DFT results

V5SiC2 in I4/mcm, (310) surface; r²SCAN; work function Φ: 4.41 eV
CrOBr in Pmmn; r2SCAN+rVV10; sliding energy barrier: 4.14 meV Å⁻²; sliding energy barrier (higher value if there are two interlayer gaps): 4.14 meV Å⁻²
La2GaTe(010) surface in #63; r2SCAN+rVV10; work function Φ: 3.57 eV
Ga5As3Te3 in #8; r2SCAN+rVV10; V/N: 26.1 Å3/atom